Task: estimate the r2SCAN+rVV10//rev-vdW-DF2 result for the reaction Ru(dmbd)(CO)3* + O* → Ru(dmbd)(CO)2* + CO2* on Ru(0001) precovered with 5.0 O per nm² (1.59 nm² cell, dmbd: 2,3-dimethylbutadiene) (remark: the same calculation in rev-vdW-DF2 missed its lab check on clean surfaces' barriers; only an estimate, as no saddle converged; the clean surface's cell may differ in width; the clean surface's value is doubtful).
Answer: energy of the transition state less that on the clean surface, both relative to the gas 1.50 eV

Q: What does RPBE//rev-vdW-DF2 give for the step MoO2Br2* + H* → MoO2Br* + HBr* on Mo(110) with a preadsorbed H coverage of 10.7 nm⁻² (A = 1.12 nm²) (remark: only an estimate, as no saddle converged; the clean surface's value is doubtful)?
A: The energy of the transition state less that on the clean surface, both relative to the gas is 1.41 eV.

Q: What does RPBE//rev-vdW-DF2 give for the reaction Rh(cod)(Cp)* + O* → Rh(cyclo[CH2CH2CHCHCH2CHCHCH])(Cp)* + OH* on Rh(111) precovered with 7.6 O per nm² (1.57 nm² cell, cod: 1,5-cyclooctadiene) (remark: the layer rearranges into a higher form than its reference, and a lower one may exist; the search may have missed a lower arrangement of the layer; the clean surface's cell may differ in width; it binds differently on the clean surface)?
A: The energy of the transition state less that on the clean surface, both relative to the gas is -0.18 eV.